Simulation summary

iron (Fe), (001)-oriented film, roughly 13 Å in thickness, outermost Fe sites occupied by Ta by MS2 -> near-Fermi-level density of states (DOS, window half-width ≈ 0.2 eV) 0.890 states/eV per atom, degree of spin polarisation around EF 13.05 %, maximum atom-resolved spin moment 2.494 μB
MoCrSi2 (P21) by GGA-PBEsol -> near-Fermi-level density of states (DOS, window half-width ≈ 0.2 eV) 0.891 states/eV per atom
ZrGa₂ (No. 65), (010) face, film thickness 19.5 Å by vdW-DF-C09 -> near-Fermi-level density of states (DOS, window half-width ≈ 0.2 eV) 0.367 states/eV per atom
MoSi2-type Hf₂Cu (No. 139), (110) face, film thickness 11.0 Å by GGA-PBEsol -> near-Fermi-level density of states (DOS, window half-width ≈ 0.2 eV) 0.910 states/eV per atom
ZrTiC₂ (No. 166) by GGA-PBEsol -> near-Fermi-level density of states (DOS, window half-width ≈ 0.2 eV) 0.154 states/eV per atom, average band velocity magnitude at EF 5.495 10⁵ m/s
Ni₂GaSb (No. 31), (100) face, film thickness 3.7 Å by GGA-PBE -> near-Fermi-level density of states (DOS, window half-width ≈ 0.2 eV) 0.691 states/eV per atom
Mn₃Ir (No. 194), (0001) face, film thickness 4.0 Å by GGA-PBE (remark: doubtful) -> near-Fermi-level density of states (DOS, window half-width ≈ 0.2 eV) 1.203 states/eV per atom
TaSnS₄ (No. 10) by rev-vdW-DF2 -> near-Fermi-level density of states (DOS, window half-width ≈ 0.2 eV) 0.401 states/eV per atom
titanium monosulfide (TiS), (10-10)-oriented film, roughly 8 Å in thickness, outermost S sites occupied by Te by GGA-PBE -> near-Fermi-level density of states (DOS, window half-width ≈ 0.2 eV) 0.993 states/eV per atom, degree of spin polarisation around EF 18.44 %, maximum atom-resolved spin moment 0.508 μB
AuCuFe2Bi2, (001) film, about 8 Å thick, with P for the outermost Bi by GGA-PBE -> near-Fermi-level density of states (DOS, window half-width ≈ 0.2 eV) 1.143 states/eV per atom, degree of spin polarisation around EF -76.91 %, maximum atom-resolved spin moment 3.102 μB
Ta₂NbC₃ (No. 71), (001) face, film thickness 14.1 Å by GGA-PBE -> near-Fermi-level density of states (DOS, window half-width ≈ 0.2 eV) 0.405 states/eV per atom
B1 indium phosphide, (110) face, film thickness 3.9 Å by rev-vdW-DF2 -> near-Fermi-level density of states (DOS, window half-width ≈ 0.2 eV) 0.322 states/eV per atom